Task: estimate the a learned potential (on structures that it relaxed and DFT didn't) result for cubic BaSnO3 (Pm-3m) (ion: O, by: vacancy, directions: 3).
Answer: ML-potential V_O diffusion barrier E$_{mig}$ for transport in all three directions 0.93 eV